First-principles data

Within DD-PBE0 on HSE06 geometries, a S–S defect pair (S<sub>O</sub>–S<sub>O</sub>) in alpha-quartz silica (space group P3<sub>2</sub>21) (charge +1, spin 1/2, about C2 symmetry, nucleus: S with 2 Si at 2.13 to 2.15 Å, part of the defect and with the most spin, mean of 2 alike) is found to have an e²Qq/h of ³³S of 15.8 MHz and a site spin magnetisation (Voronoi-cell integration) of 0.450 electrons.